First-principles data

| Formula | System | Method | Remark | Result |
|---|---|---|---|---|
| amorphous InGaZnO4 of low density (5.24 g/cm³) | O atom (bonded to 2 In and 2 Ga; 3.19 Å from the defect) at an O vacancy (charge +2; the missing O was bonded to 1 In and 2 Ga; nearest metals Ga at 1.9 Å, Ga at 2.2 Å, In at 2.7 Å, Ga at 3.2 Å and Zn at 3.5 Å) | LAK on r²SCAN geometries | such values missed their lab check; a learned potential made the glass | quadrupole coupling C_Q of ¹⁷O 2.63 MHz |
| a-InGaO (In:Ga = 1:2) | O atom (bonded to 3 In and 1 Ga; 3.11 Å from the defect) at interstitial H (charge -1; as H on metal; nearest metals Ga at 1.5 Å, In at 3.0 Å, In at 3.0 Å, Ga at 3.1 Å and Ga at 3.2 Å) | r2SCAN meta-GGA | such values missed their lab check; a learned potential made the glass; usually not the lowest form at this charge | quadrupole coupling C_Q of ¹⁷O 1.64 MHz; field-gradient asymmetry η 0.80 |
| a-InGaZnO (In:Ga:Zn = 1:3:6) | O atom (bonded to 1 Ga and 3 Zn; to 1 Ga and 2 Zn without the defect; 3.56 Å from the defect) at an O vacancy holding two H (charge 0; as two H on metals; the missing O was bonded to 1 Ga and 3 Zn; nearest metals Zn at 2.0 Å, Zn at 2.1 Å, Ga at 2.6 Å, Zn at 2.8 Å and Zn at 3.3 Å) | r2SCAN meta-GGA | such values missed their lab check; a learned potential made the glass | quadrupole coupling C_Q of ¹⁷O 3.53 MHz; field-gradient asymmetry η 0.72 |
| a-InGaO (In:Ga = 3:1) | O atom (bonded to 3 Ga; 3.10 Å from the defect) at an O vacancy (charge +2; the missing O was bonded to 1 In and 2 Ga; nearest metals Ga at 2.1 Å, In at 2.3 Å, Ga at 2.8 Å, In at 3.4 Å and Ga at 3.4 Å) | HSE06 on r²SCAN geometries | such values missed their lab check; a learned potential made the glass; includes a lasting rearrangement of the glass | quadrupole coupling C_Q of ¹⁷O 3.29 MHz |